DFT results

α-cristobalite SiO₂(101) slab with single (Q3) silanols at a coverage of 4.9 nm⁻², surface O atom (bonded to H and Si, and to Ga of the adsorbate; 0.1 Å above the adsorbate-free surface's top heavy atom) beside intact adsorbed Ga(NMe2)3, adsorption density 0.61 nm⁻²; r²SCAN ΔSCF on r²SCAN+rVV10 geometries (remark: its lab check passed, but had no case like this; at best metastable, as a reacted form is lower); core-level O 1s binding energy (from the vacuum level of the adsorbate-free surface, calibrated to one measured line): 539.25 eV; core-level O 1s binding-energy shift (relative to the substrate's own line): 1.28 eV; initial-state part of the O 1s shift (relative to the substrate's own line): 1.34 eV; final-state (screening) part of the O 1s shift (relative to the substrate's own line): -0.06 eV
HfO₂(1̄11) (monoclinic, hydroxylated, 2.3 terminal OH nm⁻² + 2.3 bridging OH nm⁻²), O atom (bonded to C, and to Hf of the surface; O-C 1.27 Å, O-surface Hf 2.20 Å) of intact adsorbed CoCp(CO)2, adsorption density 0.76 nm⁻²; r²SCAN ΔSCF on r²SCAN+rVV10 geometries (remark: its lab check passed, but had no case like this; a bond of the surface opens); core-level O 1s binding energy (from the vacuum level of the adsorbate-free surface, calibrated to one measured line): 536.48 eV; core-level O 1s binding-energy shift (relative to the substrate's own line): 1.28 eV; initial-state part of the O 1s shift (relative to the substrate's own line): 0.75 eV; final-state (screening) part of the O 1s shift (relative to the substrate's own line): 0.53 eV
hydroxylated α-Al2O3(0001), with 15.3 bridging OH per nm², surface O atom (bonded to 2 Al, and to Si of the adsorbate; accepting an H bond from O; 0.2 Å above the adsorbate-free surface's top heavy atom) beside the adsorbed product of the step O-H* + SiHCl3 → O-SiHCl2* + HCl, coverage 0.73 per nm²; r²SCAN ΔSCF on r²SCAN+rVV10 geometries (remark: its lab check passed, but had no case like this; the product may have lower forms); core-level O 1s binding energy (from the vacuum level of the adsorbate-free surface, calibrated to one measured line): 535.40 eV; core-level O 1s binding-energy shift (relative to the substrate's own line): 1.16 eV; initial-state part of the O 1s shift (relative to the substrate's own line): 0.89 eV; final-state (screening) part of the O 1s shift (relative to the substrate's own line): 0.27 eV